Simulation summary

HSE predicts that Se_Te in V3Te (space group Pm-3n, #223) (on 1 of 8 sublattice sites) has a density of states within about 0.4 eV of the Fermi energy of 0.460 states/eV per atom.
r²SCAN gives Al_Rh^{0} in AlRh2Ta (space group I4/mmm, #139) (supercell size: 32 atoms) a density of states within about 0.4 eV of the Fermi energy of 0.502 states/eV per atom.
r²SCAN gives Pd_Rh in Ga2RhLi (space group Fm-3m, #225) (on 1 of 8 sublattice sites) a density of states within about 0.4 eV of the Fermi energy of 0.350 states/eV per atom.
r2SCAN+rVV10 predicts that Pb_As in Pt6Ba2GeAs (space group R-3m, #166) (on 1 of 4 sublattice sites) has a density of states within about 0.4 eV of the Fermi energy of 0.365 states/eV per atom.